Calculated properties

## Si(100)-(2×1), OH + H on every dimer, non-alternating (all OH on the same side of the dimer row), reaction O-H* + O-SiH2Cl* → (O)2SiH2* + HCl (later ligand exchange; following O-H* + SiH2Cl2 → O-SiH2Cl* + HCl; the grafted Si is bonded to one O of the surface), 1.18 nm² surface cell
transition-state theory on rev-vdW-DF2//r²SCAN+rVV10 results
remark: r2SCAN+rVV10 missed its lab check on barriers
log10 of the rate constant of crossing the barrier in s⁻¹ (100 °C): -2.6
log10 of the rate constant of crossing the barrier in s⁻¹ (200 °C): 0.3
log10 of the rate constant of crossing the barrier in s⁻¹ (300 °C): 2.2
log10 of the rate constant of crossing the barrier in s⁻¹ (400 °C): 3.5

## amorphous SiO2 with a surface OH concentration of 4.1 per nm², reaction O-H* + O-Si(nPr)Cl2* → (O)2Si(nPr)Cl* + HCl (later ligand exchange; following O-H* + Si(nPr)Cl3 → O-Si(nPr)Cl2* + HCl; the grafted Si is bonded to one O of the surface), 1.45 nm² surface cell
transition-state theory on HSE06-D3(BJ)//r²SCAN+rVV10 results
remark: r2SCAN+rVV10 missed its lab check on barriers; a higher saddle may lie on the way; one patch of a glass that a learned potential made
log10 of the rate constant of crossing the barrier in s⁻¹ (100 °C): -6.4
log10 of the rate constant of crossing the barrier in s⁻¹ (200 °C): -2.6
log10 of the rate constant of crossing the barrier in s⁻¹ (300 °C): -0.1
log10 of the rate constant of crossing the barrier in s⁻¹ (400 °C): 1.6

## stepped silicon (001)-(2×1) surface, rebonded SB edge structure, all other surface sites capped by Cl, reaction Cl* + H* → HCl(g) (recombinative desorption) at two neighbouring rebonded atoms at a step's foot (Ge-Cl and Ge-H), 4.73 nm² surface cell
transition-state theory on RPBE//r²SCAN+rVV10 results
remark: r2SCAN+rVV10 missed its lab check on barriers; a state with two lone dangling bonds may have a lower, spin-polarized form; the products lie above the transition state; the saddle may be that of another motion
log10 of the rate constant of crossing the barrier in s⁻¹ (400 °C): 2.2
log10 of the rate constant of crossing the barrier in s⁻¹ (600 °C): 5.0
log10 of the rate constant of crossing the barrier in s⁻¹ (800 °C): 6.8
log10 of the rate constant of crossing the barrier in s⁻¹ (1000 °C): 8.0